Simulation summary

formula  space group  functional  V/N [Å³ per atom]
VTi3C3N  No. 214  DFT (PBEsol)  9.4